Simulation summary

Within DFT-LDA, the (100) face of AgCuZn₂ in I4̄m2 (9.3 Å film) (remark: doubtful: it includes the strain energy of another functional's geometry) is found to have a surface energy of 1.49 J/m2.

The (101̄1) face of magnesium metagermanate ilmenite (4.1 Å film) was studied in HSE, where its surface energy equals 1.21 J/m2.

Within r²SCAN, the (0001) face of Mg₄Cu₂Zn in R3̄m (14.1 Å film) is found to have a surface energy of 0.89 J/m2.

The (110) face of GaAlNAs in P222₁ (3.6 Å film) was studied in r²SCAN+rVV10, where its surface energy equals 0.36 J/m2.

The (101) face of Ti₂Ni₂Ga in P4/mbm (9.6 Å film) was studied in r²SCAN, where its surface energy equals 2.14 J/m2.

Within PET-MAD-S 1.6 (machine-learned potential), the (100) face of Li₂RaGeSe₄ in I4̄2m (10.5 Å film) is found to have a surface energy of 0.43 J/m2.

Within r²SCAN+D4+SOC, the (112̄0) face of SrAgP in P6₃/mmc (6.5 Å film) (remark: doubtful: it includes the strain energy of another functional's geometry) is found to have a surface energy of 1.12 J/m2.

Within HSE, the (100) face of Zr₂NbSi₂ in P4/mbm (10.3 Å film) (remark: doubtful: it includes the strain energy of another functional's geometry) is found to have a surface energy of 2.75 J/m2.

The (110) face of MgRhSb in F4̄3m (6.6 Å film) was studied in GGA-PBEsol, where its surface energy equals 1.08 J/m2.

The (101̄0) face of Y₂SnC in P6₃/mmc (12.4 Å film) was studied in HSE (remark: doubtful: it includes the strain energy of another functional's geometry), where its surface energy equals 1.41 J/m2.

The (100) face of orthorhombic silver indium disulfide (3.5 Å film) was studied in r²SCAN+D4, where its surface energy equals 0.45 J/m2.

The (100) face of In₄SbSe₃ in I4/mmm (11.8 Å film) was studied in DFT-LDA (remark: doubtful: it includes the strain energy of another functional's geometry), where its surface energy equals 0.44 J/m2.